Computed values

crystal, symmetry, case, theory, remark, result
L12 FeNi3, "Pm-3m, No. 221", "Zr-on-Fe substitution (Zr_Fe), site fraction 1/8", HSE06, doubtful: it includes the strain energy of another functional's geometry, energy of substitution -0.01 eV
F8LaSr2, "Immm, No. 71", -, PBEsol, without LO-TO splitting, highest phonon wavenumber at q = 0 (without LO–TO splitting) 379 1/cm